| Compound | Space group | Method | Electron effective mass m* [m_e] |
|---|---|---|---|
| Li₂PbPuSe₄ | No. 10 | DFT-r2SCAN | 13.00 |
| NaSeF5 | Pnma | DFT-r2SCAN | 7.90 |
| SrZnTi2O6 | C2/c | DFT-r2SCAN | 4.40 |
| La₃ZnAlS₇ | No. 173 | DFT-r2SCAN | 1.20 |